trigonal PtNi<sub>2</sub>CuAl<sub>6</sub> intermetallic (space group P3m1, no. 156), substitutional Cd on the Al site (next to 6 Ni), 1 in every 18 substituted | r²SCAN+rVV10 | density of states within about 0.4 eV of the Fermi level 0.239 states/eV per atom
tetragonal Ba<sub>2</sub>Mg intermetallic (space group I4/mcm, no. 140), neutral vacancy on the Ba sublattice, 24-atom supercell | DFT-PBEsol | density of states within about 0.4 eV of the Fermi level 1.445 states/eV per atom
Ti5Ga4 (space group P63/mcm), neutral Ti vacancy (11-fold site), 36-atom cell | DFT-PBEsol | density of states within about 0.4 eV of the Fermi level 1.004 states/eV per atom
Ba2LiOsO6 (space group Fm-3m) | DFT-r2SCAN (remark: doubtful) | density of states within about 0.4 eV of the Fermi level 0.326 states/eV per atom | spin polarisation near the Fermi level 80.60 %
monoclinic hafnium zirconium nitride HfZr<sub>5</sub>N<sub>6</sub> (space group P2/m, no. 10), neutral vacancy on the N sublattice (site 2 of 4), 24-atom supercell | DFT-r2SCAN | density of states within about 0.4 eV of the Fermi level 0.323 states/eV per atom
Zr3O (space group P6322), V substituting for Zr, 1 in 18 | DFT-PBEsol | density of states within about 0.4 eV of the Fermi level 0.716 states/eV per atom
orthorhombic ordered Hf<sub>0.5</sub>Ti<sub>0.5</sub>Si<sub>2</sub> (space group F222, no. 22), neutral vacancy on the Si sublattice (14-fold site), 36-atom supercell | DFT-PBEsol | density of states within about 0.4 eV of the Fermi level 0.414 states/eV per atom
tetragonal bismuth gallium aluminum antimonide Bi<sub>2</sub>GaAlSb<sub>4</sub> (space group I-42m, no. 121) | DFT-PBEsol | density of states within about 0.4 eV of the Fermi level 0.378 states/eV per atom
HfTiVN3 (space group P3m1) | DFT-PBEsol | density of states within about 0.4 eV of the Fermi level 0.503 states/eV per atom
HfNbTi2O8 (space group Cmm2) | vdW-DF-C09 (remark: doubtful) | density of states within about 0.4 eV of the Fermi level 0.353 states/eV per atom | spin polarisation near the Fermi level 28.74 %
orthorhombic Ni<sub>4</sub>As<sub>3</sub>Bi (space group Pmm2, no. 25) | revPBE | density of states within about 0.4 eV of the Fermi level 0.637 states/eV per atom
monoclinic tantalum molybdenum selenide Ta<sub>3</sub>MoSe<sub>8</sub> (space group Cm, no. 8), substitutional P on the Se site (site 7 of 8), 12.5% P doping | rev-vdW-DF2 | density of states within about 0.4 eV of the Fermi level 0.586 states/eV per atom
β1-NiZn, neutral vacancy on the Zn sublattice, +3% biaxial strain in the (001) plane, 32-atom supercell | DFT-PBE | density of states within about 0.4 eV of the Fermi level 0.441 states/eV per atom
NiCuAl2 (space group P4/mmm), neutral Al-on-Ni antisite, 32-atom cell | DFT-PBE | density of states within about 0.4 eV of the Fermi level 0.235 states/eV per atom
MgCu2-type SrAl<sub>2</sub> (space group Fd-3m, no. 227) | BLYP | density of states within about 0.4 eV of the Fermi level 0.501 states/eV per atom
rhombohedral Si<sub>2</sub>CGe (space group R3m, no. 160) | PBEsol+D3 | density of states within about 0.4 eV of the Fermi level 0.206 states/eV per atom
alpha-Ta2C (space group P-3m1), neutral C vacancy, 27-atom cell | r²SCAN+rVV10 | density of states within about 0.4 eV of the Fermi level 0.356 states/eV per atom
hexagonal RhCo intermetallic (space group P-6m2, no. 187), ε<sub>biaxial</sub> = +2%, strain plane (0001) | DFT-PBEsol | density of states within about 0.4 eV of the Fermi level 1.251 states/eV per atom | spin polarisation near the Fermi level -7.61 % | largest spin moment on one atom 1.920 μB
Ta3CrTe8, sheet | DFT-PBE (remark: not the ground state) | density of states within about 0.4 eV of the Fermi level 0.470 states/eV per atom | spin polarisation near the Fermi level 17.40 % | largest spin moment on one atom 3.088 μB
trigonal hafnium niobium sulfide HfNbS<sub>4</sub> (space group P-3m1, no. 164), substitutional N on the S site (next to 3 Hf), 25% N doping | r²SCAN+rVV10 | density of states within about 0.4 eV of the Fermi level 0.561 states/eV per atom
hexagonal ordered Sn<sub>0.25</sub>Si<sub>0.75</sub> (space group P-6m2, no. 187), neutral vacancy on the Si sublattice (next to 1 Si and 3 Sn), 32-atom supercell | DFT-PBE | density of states within about 0.4 eV of the Fermi level 0.205 states/eV per atom
hexagonal lanthanum titanium oxide La<sub>3</sub>TiO<sub>6</sub> (space group P-62m, no. 189) | DFT-r2SCAN | density of states within about 0.4 eV of the Fermi level 0.379 states/eV per atom | spin polarisation near the Fermi level 59.47 % | largest spin moment on one atom 0.584 μB
tetragonal barium niobium titanium oxide Ba<sub>2</sub>NbTiO<sub>6</sub> (space group P4/mmm, no. 123), substitutional La on the Ba site, 25% La doping | DFT-PBEsol | density of states within about 0.4 eV of the Fermi level 0.272 states/eV per atom
orthorhombic HfZr<sub>3</sub>CN<sub>3</sub> (space group Amm2, no. 38), substitutional Ti on the Hf site, 1 in every 4 substituted | DFT-PBEsol | density of states within about 0.4 eV of the Fermi level 0.287 states/eV per atom
rhombohedral Ge<sub>15</sub>P (space group R-3m, no. 166), dopants on nearby sites | DFT-r2SCAN | density of states within about 0.4 eV of the Fermi level 0.087 states/eV per atom
orthorhombic CsTeSeO<sub>6</sub> (space group Imma, no. 74), neutral vacancy on the Cs sublattice, 36-atom supercell | DFT-PBEsol | density of states within about 0.4 eV of the Fermi level 0.112 states/eV per atom
ZrTe (space group P-6m2), Ti substituting for Zr, 12.5% Ti | DFT-PBEsol | density of states within about 0.4 eV of the Fermi level 0.341 states/eV per atom
trigonal GeSiCSn (space group P3m1, no. 156) | SCAN | density of states within about 0.4 eV of the Fermi level 0.152 states/eV per atom
orthorhombic ordered W<sub>0.5</sub>Mo<sub>0.5</sub>Si<sub>2</sub> (space group Cmmm, no. 65), neutral vacancy on the W sublattice, 36-atom supercell | DFT-PBE | density of states within about 0.4 eV of the Fermi level 0.121 states/eV per atom
pyrite-type ruthenium dioxide, substitutional Cl on the O site, 1 in every 16 substituted | DFT-PBEsol (remark: doubtful: the average over energy may be far from the value at the Fermi level itself, and can even change the other way) | density of states within about 0.4 eV of the Fermi level 0.496 states/eV per atom
trigonal In<sub>3</sub>NAs<sub>2</sub> (space group P3m1, no. 156) | PBEsol+D3 | density of states within about 0.4 eV of the Fermi level 0.139 states/eV per atom
hexagonal thorium copper hydride ThCu<sub>2</sub>H<sub>2</sub> (space group P6/mmm, no. 191) | DFT-r2SCAN | density of states within about 0.4 eV of the Fermi level 0.436 states/eV per atom